PBEsol predicts that LiNbO3-type manganese titanate (under an applied pressure of 2 GPa) has a calculated band gap of 0.78 eV.